HSE06 run on RbAsS3 in P2_1 finished: computed energy band gap = 2.73 eV
r2SCAN+rVV10 run on SbSe2 in C2/m finished: average partial charge on antimony by Bader partitioning = 1.00 e, average partial charge on selenium by Bader partitioning = -0.50 e
r2SCAN run on Tl2PdPt3S6 in P-3m1 finished: energy above the convex hull = 25 meV/atom, cohesive energy E_c = 4.09 eV per atom, calculated density = 8.20 g/cm^3, ΔE_f with SOC = -0.477 eV per atom
r2SCAN run on Ba2Co4Si5 in Cmcm finished: nearest-neighbour Co–Si distance = 2.25 Å, nearest-neighbour Ba–Si distance = 3.19 Å